Within TASK, interstitial H near the interface of monoclinic ZrO2(001) on amorphous SiO2 (6.3 Å into the amorphous SiO2 from interface 1, bonded to 1 O at charge +1, bonded to 1 Si at charge -1) (remark: one site in one model; its depth differs with its charge; the same calculation in HSE06 missed its lab check) is found to have a (+1/-1) charge transition level above the VBM of monoclinic ZrO$_2$ of 3.26 eV.